{"formula": "Zr2CoNiSb2", "sg": "I-42d, no. 122", "xc": "HISS", "density of states within about 0.4 eV of the Fermi level [states/eV per atom]": 0.321}
{"formula": "CrMnAs", "sg": "P4/nmm", "xc": "r²SCAN", "density of states within about 0.4 eV of the Fermi level [states/eV per atom]": 0.642, "largest spin moment on one atom [μB]": 3.433, "lab value": "CrMnAs (Cu2Sb type, P4/nmm): ordered moment 3.14 μB (for Mn, M(II) site, mainly Mn)"}
{"formula": "Y4AlCl5", "sg": "P-1, no. 2", "case": "neutral aluminum interstitial, 30-site supercell", "xc": "PBEsol", "density of states within about 0.4 eV of the Fermi level [states/eV per atom]": 0.435}
{"formula": "CrCo7", "sg": "Fm-3m, no. 225", "xc": "r²SCAN", "density of states within about 0.4 eV of the Fermi level [states/eV per atom]": 0.895, "spin polarisation near the Fermi level [%]": -10.27, "largest spin moment on one atom [μB]": 2.048}
{"formula": "Ba6Ga2O", "sg": "P21/c, no. 14", "case": "cesium-for-barium substitution (site 1 of 3), 1 out of 24", "xc": "optB88-vdW", "density of states within about 0.4 eV of the Fermi level [states/eV per atom]": 0.954}
{"formula": "La2PdNi3As4", "sg": "P-4m2, no. 115", "xc": "r²SCAN", "density of states within about 0.4 eV of the Fermi level [states/eV per atom]": 0.467}
{"formula": "Ru2B3", "sg": "P63/mmc, no. 194", "case": "bismuth-for-ruthenium substitution, 1 out of 16", "xc": "r²SCAN", "density of states within about 0.4 eV of the Fermi level [states/eV per atom]": 0.283}
{"formula": "Sr5Pd2Sn", "sg": "Fmmm", "case": "neutral Sn-on-Pd antisite, 32-atom cell", "xc": "HSE06", "density of states within about 0.4 eV of the Fermi level [states/eV per atom]": 0.454}
{"formula": "VPt2Se4Te2", "sg": "C2/m, no. 12", "case": "neutral interstitial copper, 27-site supercell", "xc": "r²SCAN+D3(BJ)", "density of states within about 0.4 eV of the Fermi level [states/eV per atom]": 0.316, "spin polarisation near the Fermi level [%]": 32.50, "net spin moment of the cell [μB]": 5.395, "largest spin moment on one atom [μB]": 1.795}
{"formula": "Nb3Mo3CuAl", "sg": "R3", "case": "Au substituting for Cu, 1 in 4", "xc": "PBEsol", "density of states within about 0.4 eV of the Fermi level [states/eV per atom]": 1.056}
{"formula": "Mn6BGe2", "sg": "P-62m, no. 189", "xc": "LDA", "density of states within about 0.4 eV of the Fermi level [states/eV per atom]": 1.168, "spin polarisation near the Fermi level [%]": 4.83, "largest spin moment on one atom [μB]": 2.584}
{"formula": "Na5Li3", "sg": "Im-3m", "case": "Bi substituting for Na (next to 8 Na), 1 in 20", "xc": "AM05", "density of states within about 0.4 eV of the Fermi level [states/eV per atom]": 0.462}
{"formula": "Zr3TaTe8", "sg": "R-3m, no. 166", "case": "neutral missing tellurium atom (next to 3 Zr), 24-site supercell", "xc": "r²SCAN", "density of states within about 0.4 eV of the Fermi level [states/eV per atom]": 0.528}
{"formula": "SnTe", "sg": "Fmmm, no. 69", "xc": "optB88-vdW", "density of states within about 0.4 eV of the Fermi level [states/eV per atom]": 0.266}
{"formula": "Ir2CoNi", "sg": "I4/mmm, no. 139", "case": "iron-for-nickel substitution, 1 out of 8", "xc": "HSE06", "density of states within about 0.4 eV of the Fermi level [states/eV per atom]": 0.448, "spin polarisation near the Fermi level [%]": -31.86, "net spin moment of the cell [μB]": 45.92, "largest spin moment on one atom [μB]": 3.532}
{"formula": "Mo2P3", "sg": "P-6m2", "case": "neutral P vacancy (4-fold site), 35-atom cell", "xc": "HISS", "density of states within about 0.4 eV of the Fermi level [states/eV per atom]": 0.219}
{"formula": "CaLaRh2", "sg": "P4/mmm, no. 123", "case": "neutral missing rhodium atom, 32-site supercell", "xc": "r²SCAN", "density of states within about 0.4 eV of the Fermi level [states/eV per atom]": 0.428}
{"formula": "Nb6TaMo4Ti", "sg": "Immm, no. 71", "xc": "PBEsol", "density of states within about 0.4 eV of the Fermi level [states/eV per atom]": 1.007, "energy of mixing from Nb6Mo5Ti and Nb6Ta5Ti in the Immm structure [meV/atom]": 0.177}
{"formula": "ZrRhAl2", "sg": "P4/mmm", "case": "neutral Zr interstitial, 32-atom cell", "xc": "HISS+SOC", "density of states within about 0.4 eV of the Fermi level [states/eV per atom]": 0.367}
{"formula": "MoN", "sg": "P3m1, no. 156", "xc": "LDA", "density of states within about 0.4 eV of the Fermi level [states/eV per atom]": 0.560}
{"formula": "Ni5Cu3In4", "sg": "P2/m, no. 10", "case": "germanium-for-indium substitution (next to 3 Cu and 7 Ni), 1 out of 8", "xc": "r²SCAN-L", "density of states within about 0.4 eV of the Fermi level [states/eV per atom]": 0.516}
{"formula": "Co2Pt7", "sg": "Fmmm, no. 69", "case": "iron-for-cobalt substitution, 1 out of 6", "xc": "PBEsol", "density of states within about 0.4 eV of the Fermi level [states/eV per atom]": 1.047, "spin polarisation near the Fermi level [%]": -29.36, "net spin moment of the cell [μB]": 19.64, "largest spin moment on one atom [μB]": 3.146}
{"formula": "Sc6PTe3Se2", "sg": "C2/m, no. 12", "case": "neutral missing tellurium atom (site 1 of 2), 36-site supercell", "xc": "SOGGA", "density of states within about 0.4 eV of the Fermi level [states/eV per atom]": 0.530}
{"formula": "Au3Ag4In5", "sg": "Cm, no. 8", "case": "cadmium-for-indium substitution (next to 4 Ag, 2 Au and 3 In), 1 out of 15", "xc": "vdW-DF2", "density of states within about 0.4 eV of the Fermi level [states/eV per atom]": 0.279}
{"formula": "Ag2Cu3NiSn2", "sg": "Pm, no. 6", "case": "neutral copper on the silver site (next to 2 Ag, 6 Cu and 4 Sn), 32-site supercell", "xc": "BEEF-vdW", "density of states within about 0.4 eV of the Fermi level [states/eV per atom]": 0.360}
{"formula": "Rb2NbCl6", "sg": "Fm-3m, no. 225", "case": "neutral missing niobium atom, 36-site supercell", "xc": "r²SCAN", "density of states within about 0.4 eV of the Fermi level [states/eV per atom]": 0.525}
{"formula": "HfNbCS", "sg": "P-6m2, no. 187", "case": "titanium-for-niobium substitution, 1 out of 8", "xc": "r²SCAN", "density of states within about 0.4 eV of the Fermi level [states/eV per atom]": 0.332}
{"formula": "TiNi5Si", "sg": "P4/mmm", "case": "Co substituting for Ni (12-fold site), 1 in 20", "xc": "PBEsol", "density of states within about 0.4 eV of the Fermi level [states/eV per atom]": 0.231}
{"formula": "Sc3GaCN", "sg": "P-3m1, no. 164", "case": "tungsten-for-scandium substitution (next to 3 C), 1 out of 18", "xc": "PBEsol", "density of states within about 0.4 eV of the Fermi level [states/eV per atom]": 0.460}
{"formula": "Ti3Si", "sg": "Pm-3n, no. 223", "case": "neutral missing silicon atom, 32-site supercell", "xc": "r²SCAN", "density of states within about 0.4 eV of the Fermi level [states/eV per atom]": 1.343}
{"formula": "A15 Nb3Ir", "xc": "TPSS", "density of states within about 0.4 eV of the Fermi level [states/eV per atom]": 0.775}
{"formula": "InGa2NAs2", "sg": "Imm2", "xc": "PBEsol", "density of states within about 0.4 eV of the Fermi level [states/eV per atom]": 0.103, "shear modulus (Hill average) [GPa]": 40.07, "Young's modulus (Hill average) [GPa]": 103.7, "Poisson's ratio (Hill average)": 0.294, "Vickers hardness (empirical estimate) [GPa]": 6.051}